DFT results

Within DFT (r2SCAN), Sc2Ag (I4/mmm) is found to have a volume of 22 Å³ per atom.